Simulation summary

| compound | case | theory | magnetisation integrated within the F's atomic spheres at t = 6.11 fs [Bohr magnetons] | magnetisation integrated within the F's atomic spheres at t = 12.77 fs [Bohr magnetons] | magnetisation integrated within the F's atomic spheres at t = 18.91 fs [Bohr magnetons] | magnetisation integrated within the F's atomic spheres at t = 27.07 fs [Bohr magnetons] | magnetisation integrated within the F's atomic spheres at t = 35.97 fs [Bohr magnetons] | magnetisation integrated within the F's atomic spheres at t = 44.97 fs [Bohr magnetons] |
|---|---|---|---|---|---|---|---|---|
| monoclinic HfO2(-111), OH-terminated with 2.3 terminal and 2.3 bridging groups per nm², where F substitutes for OH at 3.1 per nm² | recoil ejection of F from the surface, single recoil event of 7.957 eV, F knocked outward at 0° to the surface normal, starting 0.81 Å below the highest atom, 2 F-Hf bonds to the substrate, 1.31 nm² supercell at 0 K | r2SCAN molecular dynamics | 0.00 | 0.00 | 0.00 | 0.00 | 0.00 | 0.00 |